{"formula": "clean wurtzite ZnO(10-10)", "case": "ordered monolayer of the thiol C11H25NS (R-SH → RS* + H*, R = 11-aminoundecyl, H* on a surface anion), 4.47 molecules per nm², 3 per cell", "xc": "optB88-vdW on rev-vdW-DF2 geometries", "remark": "this kind of calculation missed its lab check; such changes were mostly too negative", "work function shift ΔΦ on coating (vacuum-level step, excluding band bending) [eV]": -1.71}
{"formula": "extra Ir atom in amorphous SiOₓ with x = 1.5", "case": "charge 0, mean over cells' lowest sites", "xc": "r²SCAN", "remark": "this method missed its lab check; the glass is a bond-switching model", "dNN of Ir [Å]": 2.21}
{"formula": "ligand-transfer intermediate in the gas-phase reaction W(CH3)F5 + Al(CH3)3 → W(CH3)2F4 + Al(CH3)2F", "case": "singlet, with both the old and the new bonds", "xc": "r2SCAN-D4//ωB97X-D3(BJ)", "remark": "not checked against measurements", "H − H(separated reactants) at 298 K [kJ mol⁻¹]": -86.7}
{"formula": "HfO2:Y,H (P21/c monoclinic) with 3.12% cation-site Y and 1.56% anion-site H", "case": "stress-free, one quasi-random Hf31YO63H cell", "xc": "LDA", "remark": "not checked against measurements", "relative energy (polar Pca2_1 phase = 0) [meV per formula unit]": -45.9}
{"formula": "entrance-channel complex of the gas-phase Ga(C2H5)2(OH) + H2O → Ga(C2H5)(OH)2 + C2H6 protolysis", "case": "singlet", "xc": "r2SCAN-D4//ωB97X-D3(BJ)", "remark": "not checked against measurements", "H − H(separated reactants) at 298 K [kJ mol⁻¹]": -55.4}
{"formula": "interstitial O at the asymmetric 35.4° grain boundary (1 -4 1)/(-11 -4 5) (Σ27) in fcc Ir", "case": "site ranked 16 of 123 from the most stable by a learned potential, 1.06 solute atoms per nm²", "xc": "r²SCAN", "remark": "not checked against measurements; the solute changed the boundary's structure", "segregation energy, E_seg = E(segregated) − E(most stable site in bulk Ir) [eV]": -1.53}
{"formula": "C_3≡C• dangling bond near the interface of SiO2 on diamond(111)", "case": "0.9 Å into the diamond from interface 2, Fermi level at the VBM of diamond, against H2 molecules", "xc": "HSE06", "remark": "one site in one model; not checked against measurements", "formation energy starting from the H-saturated site, charge state q = +1 [eV]": 2.22, "formation energy starting from the H-saturated site, charge state q = 0 [eV]": 2.23, "formation energy starting from the H-saturated site, charge state q = -1 [eV]": 5.42}
{"formula": "amorphous indium-gallium oxide (3:1 In:Ga)", "case": "O atom (bonded to 3 In; to 4 In without the defect; 3.29 Å from the defect) at interstitial H (charge -1; as H on metal; nearest metals Ga at 1.6 Å, In at 2.4 Å, In at 3.1 Å, In at 3.3 Å and Ga at 3.6 Å)", "xc": "r²SCAN", "remark": "such values missed their lab check; a learned potential made the glass; usually not the lowest form at this charge; includes a lasting rearrangement of the glass", "NQCC C_Q for ¹⁷O [MHz]": 1.83, "EFG asymmetry parameter η": 0.70}
{"formula": "4H-CSi", "sg": "No. 186", "case": "O substituting for C, 4H polytype, hexagonal (h) C site, charge +1, 1 unpaired electron", "xc": "HSE06 (partly with r2SCAN force constants) + T-matrix", "remark": "not checked against measurements; the defect's scattering is probably a little low; a charged defect's resonance can depend on the cell's size; leaves out scattering by the defect's spin or reorientation; from a small supercell, whose images affect the defect strongly", "ν_res, lowest resonant scattering frequency of phonons, sharp or broad, from phase shifts [THz]": 6.4}
{"formula": "single B atom inserted into amorphous Ti37Al27C36", "case": "in one cell, at the most stable site, with nearby atoms C 1.55, C 1.63, Ti 2.19, Al 2.32, Al 2.33, Ti 2.33, Ti 2.48 Å away, without zero-point energy", "xc": "PBEsol on rescaled r2SCAN geometries", "remark": "not checked against measurements; a learned potential made the glass", "lowest-energy-site solution energy per atom vs. α-rhombohedral B [eV]": -1.01}
{"formula": "amorphous gallium-zinc oxide (2:1 Ga:Zn)", "case": "Ga atom (bonded to 5 O; to 4 O without the defect; 3.47 Å from the defect) at interstitial H (charge -1; as a hydroxyl; nearest metals Zn at 2.4 Å, Ga at 2.4 Å, Ga at 2.4 Å, Zn at 2.5 Å and Ga at 2.6 Å)", "xc": "HSE06 on r2SCAN geometries", "remark": "such values missed their lab check; a learned potential made the glass; metals trap two of the electrons; includes a lasting rearrangement of the glass", "⁷¹Ga NMR quadrupolar coupling parameter C_Q [MHz]": 13.6}
{"formula": "gaseous InClI", "case": "name: chloroiodoindium", "xc": "binary-encounter-Bethe (BEB) theory on G0W0 levels//ωB97X-D3(BJ)", "remark": "not checked against measurements", "total electron ionization cross section at 70 eV [Å²]": 13.3, "total electron ionization cross section at 100 eV [Å²]": 12.5, "total electron ionization cross section at 200 eV [Å²]": 9.56, "total electron ionization cross section at 500 eV [Å²]": 5.55, "total electron ionization cross section at 1000 eV [Å²]": 3.37}
{"formula": "sixth transition state in the aqueous cleavage of the Si-N bond of Si(NHSiH3)F2-NHSiH3 (a cluster model of silicon nitride) by two HF", "case": "3 further explicit waters, etchant at 1 mol/L, its parts already together, associative path; at this point: Si-N breaks", "xc": "B3LYP-D4/C-PCM", "Si–N(leaving group) distance [Å]": 3.190, "imaginary frequency magnitude [cm^-1]": 55}
{"formula": "amorphous gallium-zinc oxide (1:2 Ga:Zn)", "case": "Ga atom (neighbours O at 1.75, 1.78 and 1.80 Å; nearest metal Zn at 3.12 Å; 2.46 Å from the defect) at an O vacancy (charge +2; the missing O was bonded to 1 Ga and 2 Zn; nearest metals Zn at 2.1 Å, Zn at 2.1 Å, Ga at 2.5 Å, Zn at 2.9 Å and Zn at 3.3 Å)", "xc": "HSE06 ΔSCF on r2SCAN geometries", "remark": "not checked against measurements; a learned potential made the glass; includes a lasting rearrangement of the glass; without the cell's charged background, about 0.2 eV higher per unit of positive charge", "Ga 2p XPS binding energy shift vs. the mean over Ga atoms in the defect-free film [eV]": 1.07}
{"formula": "HfO2:Ba (6.25 cat%) in the monoclinic P21/c phase with compensating V_O on 3.12% of sites", "case": "clamped to the polar phase's (111) plane at -2% biaxial strain, in its own lowest orientation, one quasi-random Hf30Ba2O62 cell", "xc": "r²SCAN", "remark": "not checked against measurements; the monoclinic phase is strongly distorted", "film energy relative to the polar orthorhombic phase (Pca2_1) film [meV per formula unit]": -6.0}
{"formula": "amorphous phase of GeSe", "case": "one H2 molecule, at one cell's bottleneck, centred 2.11 Å from the nearest atom of the undisturbed glass, closest contact H to Se 2.54 Å", "xc": "r2SCAN on r2SCAN+rVV10 geometries", "remark": "not checked against measurements; a learned potential made the glass", "overall permeation barrier along the optimal minimum-energy path (MEP) through the glass, referenced to the isolated gas species [eV]": 0.74, "diffusion barrier (highest point on the lowest-barrier path through the glass, relative to the lowest-energy site) [eV]": 0.75}
{"formula": "reaction Ru(dmpd)2* → Ru(CH3C(CH)CHC(CH2)CH3)(dmpd)* + H* on Ru(0001) precovered with 0.6 dmpd per nm²", "case": "1.59 nm² cell, dmpd: 2,4-dimethylpentadienyl", "xc": "RPBE//rev-vdW-DF2", "change in apparent activation energy relative to the clean surface, both measured from the gas phase [eV]": 0.43}
{"formula": "single Ta adatom on W(110) with both in-plane lattice constants reduced by 1.5%", "xc": "PBEsol", "remark": "the same calculation in r2SCAN+rVV10 missed its lab check on metal adatoms", "adsorption energy relative to the free atom (negative = bound) [eV]": -7.916}
{"formula": "gas-phase protolytic ligand exchange between HfF4 and (CH3)3CNH2 forming Hf((CH3)3CNH)F3 and HF", "xc": "ωB97X-D3(BJ)", "interatomic distance R(Hf-N) of the newly created bond in the first product [Å]": 2.02, "Mayer bond order of the new Hf-N bond in the first product": 1.08, "q_Hf (Hirshfeld, product 1) [e]": 0.90, "distance between the newly bonded H and F atoms in the second product [Å]": 0.93, "Mayer bond index for the H-F bond formed in the second product": 0.97}
{"formula": "Al(CH3CH(CH2)CH3)2I adsorbed on Al/Cu-terminated θ-CuAl2(101)", "xc": "r2SCAN+rVV10//rev-vdW-DF2", "remark": "the same calculation in rev-vdW-DF2 missed its lab check; some starts fell apart, so it may be short-lived", "adsorption energy, with more negative values meaning stronger binding [eV]": -1.70, "formation energy relative to Al(s), CH4(g), HI(g) and H2(g) [eV]": 3.01}
{"formula": "amorphous InGaZnO4", "case": "Ga atom (neighbours O at 1.88, 1.92, 1.97 and 2.05 Å; H at 1.63 Å; nearest metal Zn at 2.97 Å; 1.63 Å from the defect) at an O vacancy with one H 4.1 Å away (charge -1; as H on metal; the missing O was bonded to 2 Ga and 1 Zn; the metals nearest to the vacant site are In at 2.0 Å, In at 2.1 Å, In at 2.4 Å, Ga at 2.8 Å and Ga at 3.5 Å)", "xc": "LAK ΔSCF on r2SCAN geometries", "remark": "not checked against measurements; a learned potential made the glass; it may ionize in a larger cell; metals trap two of the electrons, and in HSE06 such forms are almost never as stable as charge +1; without the cell's charged background, about 0.2 eV higher per unit of positive charge", "Ga 2p XPS binding energy shift vs. the mean over Ga atoms in the defect-free film [eV]": -0.48}
{"formula": "initially bare Si(100), with buckled dimers (p(2×2)), after adding 13.5 F per nm²", "case": "one impact of a neutral 15 eV Ar atom, incident along the normal, aimed at a point 0.1 Å from the middle of the widest gap between the top atoms, on a line that passes 1.44 Å from F 0.5 Å below the top and 0.89 Å from Si 3.5 Å below the top, slab at 0 K, depths below the host's highest atom, negative above it", "xc": "r2SCAN molecular dynamics", "remark": "one trajectory, not a mean", "projectile depth at 1.3 fs [Å]": -3.01, "projectile depth at 8.9 fs [Å]": -2.36, "projectile depth at 16.6 fs [Å]": -1.71, "projectile depth at 24.3 fs [Å]": -1.07, "projectile depth at 32.6 fs [Å]": -0.43, "projectile depth at 41.7 fs [Å]": 0.19}
{"formula": "single S atom inserted into amorphous Ta2N", "case": "in one cell, at the highest saddle of the easiest endless path, with nearby atoms Ta 2.25, Ta 2.34, Ta 2.38, Ta 2.44, Ta 2.53, Ta 2.78 Å away", "xc": "r²SCAN", "remark": "a learned potential made the glass; no mode is imaginary here, as the unstable one also moves the host", "S vib. freq. (lowest of 3, fixed host) [cm^-1]": 185, "frequency of the second-lowest of the three sulfur vibrational modes with the host held fixed [cm^-1]": 444, "S vib. freq. (highest of 3, fixed host) [cm^-1]": 515}
{"formula": "zinc-blende AsGa", "sg": "No. 216", "case": "defect pair of O substituting for As and an As vacancy, net spin 0 μB at charge 0 and 1 μB at charge -1", "xc": "DD-r2SCAN", "remark": "one charge is never the lowest (negative U); the same atoms are lower as another defect; such values missed their lab check", "vertical photoionization energy for electron emission from charge state -1 [eV]": 0.55, "vertical emission energy for radiative hole capture at charge state -1 [eV]": 0.79}
{"formula": "one additional Ag atom in an amorphous borosilicate network with four B atoms per 15 Si atoms", "case": "charge +1, Fermi level at mid-gap, mean over cells' lowest sites", "xc": "r²SCAN", "remark": "not checked against measurements; the glass is a bond-switching model", "solution energy referenced to bulk Ag [eV]": 1.85, "E_sol (ref. free Ag atom) [eV]": -1.02}
{"formula": "bare TiN(100)", "case": "reaction Si(OEt)4 → Si(OEt)3* + OEt* (dissociative adsorption), 1.16 nm² cell", "xc": "r2SCAN+rVV10", "remark": "crowded by its periodic images", "q_Bader of the reacting Ti atom at the TS [e]": 1.92, "q_Bader of the reacting N atom at the TS [e]": -2.15, "q_Bader of the reacting Si atom at the TS [e]": 3.27, "q_Bader of the reacting O atom at the TS [e]": -1.20}
{"formula": "amorphous In-Ga-Zn-O (In:Ga:Zn = 2:1:2)", "case": "O atom (neighbours Ga at 1.84 Å (which has 4 O), Zn at 2.00 Å (4 O), Zn at 2.07 Å (3 O), Zn at 2.28 Å (4 O); 2.63 Å from the defect) at interstitial H (charge -1; as H on metal; nearest metals Zn at 1.7 Å, Zn at 1.7 Å, In at 3.2 Å, In at 3.2 Å and Zn at 3.5 Å)", "xc": "HSE06 on r2SCAN geometries", "remark": "such values missed their lab check; a learned potential made the glass; usually not the lowest form at this charge", "NQCC C_Q for ¹⁷O [MHz]": 4.23, "EFG asymmetry parameter η": 0.82}
{"formula": "substitutional Mo on Ti sites at the (113) twin boundary of C54-TiSi2", "case": "one solute atom per 0.72 nm², with a the shortest axis and c the longest", "xc": "RPBE", "remark": "not checked against measurements", "segregation energy at the most stable site, relative to a substitutional site in bulk TiSi2 (negative = favorable segregation) [eV]": -0.05}
{"formula": "unsupported 6-cation-layer Hf0.5Zr0.5O2 (101) slab cleaved from the tetragonal P42/nmc phase", "case": "indexed on a 3.6 × 3.6 × 5.2 Å cell, Hf and Zr in alternate planes, bare, doped with 1 N for O and 1 F for O per 45 Å² cell, dopants in the outermost cation layer", "xc": "r2SCAN+rVV10", "remark": "not checked against measurements; the doped film is only metastable", "mean change on doping in the bond vectors of cation layer 1, counted from the face near the dopants [Å]": 0.25, "mean change on doping in the bond vectors of cation layer 2, counted from the face near the dopants [Å]": 0.11, "mean change on doping in the bond vectors of cation layer 3, counted from the face near the dopants [Å]": 0.03, "mean change on doping in the bond vectors of cation layer 4, counted from the face near the dopants [Å]": 0.01, "mean change on doping in the bond vectors of cation layer 5, counted from the face near the dopants [Å]": 0.00, "mean change on doping in the bond vectors of cation layer 6, counted from the face near the dopants [Å]": 0.01}
{"formula": "the reaction SiH2I2* → SiHI2* + H* on Si-terminated Mo3Si(110) precovered with 8.9 Cl per nm²", "case": "1.35 nm² cell", "xc": "rev-vdW-DF2", "remark": "this method missed its lab check on clean surfaces' barriers; the barrier may be too high, as the path starts above the reactants' lowest state; the surface itself rearranges; the layer rearranges into a higher form than its reference, and a lower one may exist; it binds differently on the clean surface", "change in apparent activation energy relative to the clean surface, both measured from the gas phase [eV]": 3.83}
{"formula": "α-quartz GeO2", "sg": "No. 152", "case": "defect pair of N substituting for O and P substituting for Ge, charge 0, atom: P with 1 N at 1.54 Å and 3 O at 1.58 to 1.59 Å, part of the defect", "xc": "r2SCAN ΔSCF", "remark": "such values missed their lab check, which had only other elements", "P 2p XPS chemical shift vs. P on the Ge site (q = +1) [eV]": -2.06, "initial-state component of the P 2p XPS chemical shift, referenced to phosphorus substituting for germanium in the +1 charge state [eV]": -1.84, "final-state screening term in ΔEB(P 2p) relative to P_Ge(q = +1) [eV]": -0.22}
{"formula": "SiH3(NMe2) adsorbed on bare Re(0001)", "case": "coverage 0.95 per nm², intact", "xc": "vdW-DF2", "shortest interfacial Si-Re bond, adsorbate Si to substrate Re [Å]": 2.54}